HSE06 run on α-Al2O3 (R-3c), interstitial Rh, charge 0, spin 1/2, about C1 symmetry, nucleus: Al with 6 O at 1.85 to 1.97 Å, 3.99 Å from the atom with the most spin (remark: the isotropic part lacks core polarization) finished: isotropic ²⁷Al hyperfine coupling a = 15.2 MHz, axial ²⁷Al hyperfine coupling b (A∥ = a + 2b) = 1.32 MHz
rev-vdW-DF2 run on bare TiN(100), band of the antisymmetric Si-C stretch of CH3 bonded to Si (mixed with the rock of CH3 bonded to Si; the lower in wavenumber of 2 such; 2 modes per cell) at the reacting site after the step SiMe3Cl → SiMe3* + Cl*, 1.2 nm² cell (remark: the product may have lower forms) finished: mean length of the stretching bonds = 1.892 Å
LAK on r2SCAN geometries run on reduced-density amorphous InGaZnO4 (ρ = 4.75 g cm⁻³), O atom (bonded to 1 In, 1 Ga and 1 Zn; 3.92 Å from the defect) at interstitial H (charge +1; as a hydroxyl; nearest metals Ga at 2.4 Å, Zn at 2.6 Å, In at 2.7 Å, Ga at 3.2 Å and Zn at 3.3 Å) (remark: such values missed their lab check; a learned potential made the glass; includes a lasting rearrangement of the glass) finished: quadrupole coupling C_Q of ¹⁷O = 5.09 MHz
LAK on r2SCAN geometries run on amorphous indium gallium zinc oxide with an atomic ratio of In:Ga:Zn = 2:3:1, O atom (bonded to 2 In and 1 Ga at 1.86 to 2.22 Å), quenched sample no. 4, free of defects (remark: such values missed their lab check; a learned potential made the glass) finished: quadrupole coupling C_Q of ¹⁷O = 3.21 MHz
binary-encounter-Bethe (BEB) theory on G0W0 levels//ωB97X-D3(BJ) run on gaseous SiF2(NCO), name: difluoro(isocyanato)silicon (remark: not checked against measurements) finished: total electron-impact ionization cross section at 100 eV = 9.11 Å², total electron-impact ionization cross section at 200 eV = 7.96 Å², total electron-impact ionization cross section at 500 eV = 5.05 Å², total electron-impact ionization cross section at 1000 eV = 3.17 Å²
r2SCAN with semicore states run on amorphous indium gallium zinc oxide with an atomic ratio of In:Ga:Zn = 1:3:6, O atom (bonded to 1 In, 1 Ga and 2 Zn at 1.94 to 2.20 Å), quenched sample no. 7, free of defects (remark: such values missed their lab check; a learned potential made the glass) finished: quadrupole coupling C_Q of ¹⁷O = 2.53 MHz
r2SCAN on HSE06 geometries run on monoclinic zirconia (P21/c), Pd incorporated on the Zr sublattice (Pd_Zr), charge -1, spin 1/2, about C1 symmetry, nucleus: Zr with 7 O at 2.00 to 2.32 Å, 3.94 Å from the atom with the most spin (remark: hardly checked against measurements for such a metal; the isotropic part is numerically unsure by about 3 MHz; the isotropic part lacks core polarization; in a test radical the isotropic part was over 25% off the all-electron value) finished: isotropic ⁹¹Zr hyperfine coupling a = -4.71 MHz
PBEsol ΔSCF on r2SCAN geometries run on zinc-blende ZnSe (F-43m), Pb incorporated on the Zn sublattice (Pb_Zn), charge +2, atom: Zn with 4 Se at 2.42 to 2.53 Å, 4.1 Å from the defect (remark: such values missed their lab check, which had only other elements) finished: core-level Zn 2p binding-energy shift (relative to the perfect crystal) = 0.67 eV
rev-vdW-DF2 run on O/Ir(111) at θ = 1/4 ML, fcc hollow sites, (2×2), band of the skeletal bend at C bonded to three C and Pt (the higher in wavenumber of 2 such; 2 modes per cell) at the reacting site after the step Pt(MeCp)Me3 → C9H15Pt* + H* (Pt(MeCp)Me3 dissociates at a C-H bond of the ring's methyl), in-plane cell area of 1.0 nm² (remark: such values missed their lab check in r2SCAN+rVV10; the product may have lower forms) finished: harmonic wavenumber (intensity-weighted mean) = 629 cm-1
r2SCAN-D4//rev-vdW-DF2 run on solid Mn(C11H25NPTe)2 (C11H25NPTe has SMILES CC(C)[N-]P(=[Te])(C(C)(C)C)C(C)(C)C), P21/c phase, molecular solid, 4 formula units in each primitive cell (remark: the same calculation in rev-vdW-DF2 missed its lab check on differences between like compounds; the crystal's bond lengths may be wrong, to judge by measurements) finished: static sublimation energy (no vibrations) = 131.9 kJ/mol, sublimation enthalpy at 298 K (estimated as the static energy minus 2RT) = 126.9 kJ/mol, D4 dispersion part of the static sublimation energy = 98.0 kJ/mol
r2SCAN on PBEsol geometries run on scandium trialuminide (Al3Sc) (Pm-3m), F atoms randomly occupying interstitial sites, 5.8 for every 100 atomic sites of the perfect crystal (remark: the interstitials may not be on their most stable site) finished: rough share of the projected density of states at the Fermi level (on Sc) = 68 %, rough share of the projected density of states at the Fermi level (on Al) = 30 %, rough share of the projected density of states at the Fermi level (on F) = 1 %
DD-PBE0 on HSE06 geometries run on wurtzite zinc oxide, Cu incorporated on the Zn sublattice next to Mg incorporated on the Zn sublattice (Cu_Zn–Mg_Zn), spin-1 center in the +1 charge state, symmetry close to C1 finished: net spin on all the Cu atoms = 1.00 electrons, net spin on all the Mg atoms = 0.00 electrons, net spin on all the O atoms = 0.96 electrons, net spin on all the Zn atoms = 0.04 electrons